ScAl3N4 (Amm2) by r2SCAN with the gap of HSE06, with independent particles => maximum refractive index over all polarization directions at a wavelength of 532 nm 2.25
Ba2SrTeO6 (#148) by r2SCANh => εs 16.0
Cs3MnBr5 (I4/mcm), (101) surface by DFT-r2SCAN => surface formation energy 0.16 J m-2
La3CuSiSe7 (#173) by r2SCAN+rVV10 => formation energy per atom -1.70 eV atom⁻¹
Sc2(CN2)3 (#167) by DFT-HSE06 => theoretical minimum direct band gap 4.75 eV, ρ 2.34 g/cc, formation energy with respect to competing phases -26 meV/atom
chalcopyrite MgSnP2 by derived from AMSET without the carriers' screening of phonons (r2SCAN's bands fitted to HSE06's, with spin-orbit coupling), and from the phonons' Boltzmann equation (r2SCAN+rVV10) => maximum n-type thermoelectric figure of merit at 900 K (κL scaled from 300 K) 0.488
Ag2InGaO4 (#164) by DFT-HSE06 => theoretical minimum direct band gap 2.76 eV, theoretical Eg^SOC 1.75 eV, ρ 7.19 g/cc, formation energy with respect to competing phases 48 meV/atom
AlMoO3 (#15) by r2SCAN+U => net spin moment 0.00 μB/atom